{"compound": "tin substituted for cobalt at the Σ11 (113)[1-10] symmetrical tilt grain boundary in fluorite-structured CoSi₂", "system": "substituting for Co 3.6 Å from the boundary plane, one solute atom per 0.94 nm²", "method": "r2SCAN meta-GGA", "remark": "not checked against measurements", "solute binding energy relative to a substitutional site in bulk CoSi₂, negative if bound [eV]": 0.05}